First-principles data

Pt2CuS4 (P2/m, No. 10), substitutional Pd on the Cu site, on 1 of 4 sublattice sites by DFT-HSE06 => calculated widest band gap in the vicinity of the Fermi level 0.340 eV, calculated HOMO-LUMO gap 0.000 eV
RhPd3 (Pm-3m, No. 221), neutral C interstitial defect, Pd-rich environment, 32 atoms per supercell by DFT-PBEsol (remark: doubtful) => energy of formation 0.45 eV
Sc4IrNi2Zn (R-3m, No. 166), neutral antisite Zn on the Ir sublattice, 32-atom simulation cell by r²SCAN+rVV10 => D(E) averaged from about 0.4 eV below to about 0.4 eV above EF 0.624 states/eV per atom
PdPtNiTe6 (P312, No. 149) by vdW-DF-cx => calculated VBM–CBM gap 0.00 eV
ScHfZnIn (P4mm), (110) surface, 6.7 Å film by DFT-PBEsol => surface energy σ 1.44 J m⁻²
rock-salt strontium polonide, (001) surface plane, 10.1 Å thick film by PBEsol+SOC => electron affinity 2.71 eV
Sc3Sb2Te, (010) surface slab, ~12 Å thick ({110} of the parent cubic lattice), outermost Sb replaced by Nb by DFT-r2SCAN => D(E) averaged from about 0.2 eV below to about 0.2 eV above EF 1.169 states/eV per atom
PtSe (R-3m, No. 166) by rev-vdW-DF2 => volume per atom 19.9 Å³ per atom
Sr2PtIn6 (P-3m1, No. 164), (0001) surface plane, 12.6 Å thick film by r²SCAN+SOC => vacuum work function 4.22 eV
YPdAu4 (R3m), In substituting for Au (6-fold site), 1 in 16 by v2-sregTM => D(E) averaged from about 0.4 eV below to about 0.4 eV above EF 0.433 states/eV per atom
Ba2SrPd9 (C2/m), neutral Ba interstitial, 36-atom cell by rev-vdW-DF2 => D(E) averaged from about 0.4 eV below to about 0.4 eV above EF 0.607 states/eV per atom
Ba4SbTe2Cl (I4/mmm, No. 139), (100) surface plane, 6.9 Å thick film by MACE-MPA-0 (machine-learned potential) => surface energy σ 0.24 J m⁻²
FeAuSb4 (P2/m), (110) surface, 9.4 Å film by MS-PBEl (remark: doubtful: it includes the strain energy of another functional's geometry) => surface energy σ 0.60 J m⁻²
ThNAt (P4/nmm, No. 129), 2D sheet, 3 ML by HSE06+D3(BJ) => calculated minimum direct band gap 3.594 eV, orientationally averaged effective hole mass (harmonic average) 0.340 m_e
CuAg3Bi2O8 (P-1, No. 2) by SevenNet-0 (machine-learned potential) => volume per atom 13.2 Å³ per atom
Ba2Pd3AgIn4 (C222, No. 21), neutral Ba vacancy defect, 30-atom cell, chemical potentials of the pure elements by DFT-HSE06 (remark: doubtful: it includes the strain energy of another functional's geometry) => energy of formation 2.87 eV
Ti4VAl2C3 (R-3m, No. 166), substitutional B on the C site (next to 3 Ti and 3 V), on 1 of 12 sublattice sites by DFT-r2SCAN => substitutional energy 1.06 eV
NiAuSn4 (P4/mmm, No. 123), (101) surface plane, 7.4 Å thick film by PBEsol+DMFT => calculated VBM–CBM gap 0.00 eV
TiNiCu2, (001) surface slab, film thickness ca. 10 Å, Miller indices {001} in the underlying tetragonal lattice, Co substitution at the outermost Cu positions by DFT-HSE06 => calculated VBM–CBM gap 0.00 eV
Hf2Cu2Ga (P4/mbm, No. 127), neutral Cu self-interstitial, 30-atom simulation cell by DFT-r2SCAN => largest displacement magnitude among host-lattice atoms 2.749 Å
FeB-type titanium monosilicide (Pnma, No. 62), substitutional Ag on the Si site, on 1 of 16 sublattice sites by HSE03+SOC => D(E) averaged from about 0.4 eV below to about 0.4 eV above EF 0.406 states/eV per atom
GaAl2P3 (P3m1, No. 156), neutral P vacancy defect (next to 4 Al), 24-atom simulation cell by DFT-r2SCAN (remark: doubtful: the k-mesh, or the interpolation on it, may be too coarse) => M_tot per cell 1.001 Bohr magnetons, max. atomic spin moment ms 0.071 Bohr magnetons
niobium(II) sulfide (NbS) (P3m1, No. 156), substitutional vanadium on the Nb site, on 1 of 18 sublattice sites by DFT-r2SCAN => substitutional energy 0.27 eV
SrSbO2Cl (Cmcm) by DFT-PBEsol => incompressibility 54 GPa